First-principles data

Ru4CoPtAl6 [P4/mmm], +0.5% biaxial strain in the (001) plane by DFT (r2SCAN) -> density of states within about 0.4 eV of the Fermi energy 0.568 states/eV per atom, E_strain 0.705 meV atom⁻¹, average in-plane normal stress (+ tensile, − compressive) 1.873 GPa
monoclinic ZrMo2Se4Te2 [Cm, monoclinic] by r2SCAN+rVV10 -> volume per atom 23.8 Å³ per atom
NbV2Si [Ama2] by PET-MAD-S 1.6 (machine-learned potential) -> volume per atom 14.1 Å³ per atom
HfAu5Zn4 [P4/mmm] by TM (remark: doubtful: it includes the strain energy of another functional's geometry) -> ΔEf -0.27 eV atom⁻¹